First-principles data

At the r2SCAN ΔSCF level, an In atom (neighbours O at 2.03, 2.24, 2.28, 2.33 and 2.33 Å; H at 1.86 Å; nearest metal Ga at 3.15 Å; 1.86 Å from the defect) at interstitial H (charge -1; as H on metal; nearest metals In at 1.9 Å, In at 1.9 Å, Ga at 3.2 Å, Ga at 3.3 Å and Ga at 3.3 Å) in amorphous mixed oxide of indium, gallium and zinc in the atomic proportions 3:1:1 (remark: not checked against measurements; a learned potential made the glass; usually not the lowest form at this charge; without the cell's charged background, about 0.2 eV higher per unit of positive charge) shows a ΔEB(In 3d) with respect to the pristine-film In average of 0.03 eV.
At the HSE06 ΔSCF on r2SCAN geometries level, an In atom (with a share of the trapped electrons; neighbours O at 2.07, 2.17, 2.48 and 2.62 Å; nearest metal In at 2.73 Å; 2.67 Å from the defect) at interstitial H (charge -1; as a hydroxyl; nearest metals Ga at 2.4 Å, Ga at 2.6 Å, Ga at 2.6 Å, In at 2.7 Å and In at 3.4 Å) in amorphous In-Ga oxide (In:Ga = 1:1) (remark: not checked against measurements; a learned potential made the glass; metals trap two of the electrons, and in HSE06 such forms are almost never as stable as charge +1; without the cell's charged background, about 0.2 eV higher per unit of positive charge) shows a ΔEB(In 3d) with respect to the pristine-film In average of -0.31 eV.